{"compound": "AlAuSe₄Ti", "space_group": "I4̄", "method": "DFT (PBEsol)", "mean electron effective mass [m_e]": 0.95}
{"compound": "Al₃Ga₅SSe₇", "space_group": "P3m1", "system": "at 2 GPa", "method": "mTASK", "mean electron effective mass [m_e]": 0.66}
{"compound": "AgBi₂ClS₃", "space_group": "P2₁/m", "system": "+2% biaxial strain in the (001) plane, other dimensions held", "method": "DFT (PBEsol)", "mean electron effective mass [m_e]": 0.31}
{"compound": "Al₂Cu₃GaSe₆", "space_group": "C2", "method": "rVV10", "remark": "doubtful: the cells may differ in a second way, such as a distortion that only some of them made, so their differences needn't come from the stated change", "mean electron effective mass [m_e]": 0.30}
{"compound": "rocksalt AlN", "system": "+1.5% uniaxial strain along [001], other dimensions held", "method": "rVV10", "mean electron effective mass [m_e]": 0.38}
{"compound": "Hf3ZrO8", "space_group": "R-3m", "system": "at 10 GPa", "method": "DFT (PBEsol)", "mean electron effective mass [m_e]": 0.93}
{"compound": "CSn", "space_group": "P3m1", "method": "r2SCAN+D3(BJ)", "mean electron effective mass [m_e]": 0.09}
{"compound": "C₂H₃AgClN", "space_group": "P2₁/m", "system": "at 1.5 GPa", "method": "r2SCAN+D3(BJ)", "mean electron effective mass [m_e]": 1.71}
{"compound": "hexagonal Be₃N₂", "method": "hybrid DFT (HSE06)", "mean electron effective mass [m_e]": 0.34}
{"compound": "Bi₃S₃Sb", "space_group": "P2₁/m", "method": "DFT (LDA)", "mean electron effective mass [m_e]": 0.14}
{"compound": "AgF₆Na₂Tl", "space_group": "R3", "method": "TPSS", "mean electron effective mass [m_e]": 0.61}
{"compound": "ordered In₀.₅Al₀.₅Sb", "space_group": "R3m", "system": "-1% biaxial strain in the (0001) plane", "method": "mBJ", "mean electron effective mass [m_e]": 0.08}
{"compound": "CS₂", "space_group": "P4₂/mnm", "system": "at 0.5 GPa", "method": "HISS", "mean electron effective mass [m_e]": 0.90}
{"compound": "OSr", "space_group": "Pm3̄m", "method": "PBEsol+D3", "mean electron effective mass [m_e]": 0.47, "measured": "OSr (Fm-3m): electron mass = 0.77 m_e (polaron, Hall mobility)"}
{"compound": "C4H8N2O3", "space_group": "P21", "system": "at 1 GPa", "method": "rVV10", "mean electron effective mass [m_e]": 3.40}
{"compound": "ordered Al₀.₅Ga₀.₅Te", "space_group": "Cm", "system": "+1.5% biaxial strain in the (001) plane", "method": "rVV10", "remark": "doubtful: the gap is so narrow that the bands may be inverted", "mean electron effective mass [m_e]": 0.07}
{"compound": "BaO₁₂Sr₃Ti₄", "space_group": "Amm2", "system": "on the lattice of BaSr3Zr4O12", "method": "SG4", "mean electron effective mass [m_e]": 0.73}
{"compound": "YTaO4", "space_group": "P-4m2", "system": "at 10 GPa", "method": "WC", "remark": "doubtful", "mean electron effective mass [m_e]": 0.64}
{"compound": "C6H10Cl4N4Ni", "space_group": "P-1", "method": "r2SCAN+rVV10", "remark": "doubtful", "mean electron effective mass [m_e]": 2.47}
{"compound": "21H-SiC", "space_group": "P3m1", "system": "+1% biaxial strain in the (0001) plane", "method": "DFT (r2SCAN)", "mean electron effective mass [m_e]": 0.46, "measured": "unstrained SiC (phase not stated): electron mass = 0.6 m_e"}
{"compound": "C₅H₄F₂OS₂", "space_group": "C2/c", "method": "rVV10", "remark": "doubtful", "mean electron effective mass [m_e]": 2.09}
{"compound": "InSe", "system": "two-dimensional (2D) nanosheet, -0.8% uniaxial strain along a shortest lattice vector", "method": "PBEsol+D3(BJ)", "mean electron effective mass [m_e]": 0.18}
{"compound": "PbSrPBr", "space_group": "R3m", "system": "+1% uniaxial strain along [1-100]", "method": "mBEEF", "mean electron effective mass [m_e]": 0.31}
{"compound": "Hg₃Te₇Zn₄", "space_group": "Cm", "method": "DFT (PBEsol)", "remark": "doubtful: the gap is so narrow that the bands may be inverted", "mean electron effective mass [m_e]": 0.02}
{"compound": "Na2PtS2", "space_group": "Immm", "system": "+1.6% uniaxial strain along [010], other dimensions held", "method": "hybrid DFT (HSE06)", "remark": "doubtful", "mean electron effective mass [m_e]": 0.41}
{"compound": "CCdN₂", "space_group": "R3̄m", "system": "-2.4% biaxial strain in the (0001) plane", "method": "DFT (r2SCAN)", "mean electron effective mass [m_e]": 0.71}
{"compound": "Cd₃Mg₃S₂Se₄", "space_group": "P3m1", "system": "-3% uniaxial strain along [11-20]", "method": "r2SCAN+rVV10", "mean electron effective mass [m_e]": 0.18}
{"compound": "CdCs₂Se₃SnTe", "space_group": "Cm", "system": "on the lattice of Cs2ZnSnTeSe3", "method": "hybrid DFT (HSE06)", "remark": "doubtful", "mean electron effective mass [m_e]": 0.53}
{"compound": "Ge₃H₃O₆Sc", "space_group": "R3m", "system": "at 6 GPa", "method": "DFT (PBEsol)", "mean electron effective mass [m_e]": 0.65}
{"compound": "t-O₂Zr", "method": "hybrid DFT (HSE06)", "mean electron effective mass [m_e]": 0.79}
{"compound": "CSe₂", "space_group": "P4₂/mnm", "system": "+0.75% shear strain between [110] and [001]", "method": "LAK", "mean electron effective mass [m_e]": 1.24}
{"compound": "C₃ClN", "space_group": "P2₁/m", "method": "MN15-L", "mean electron effective mass [m_e]": 0.92}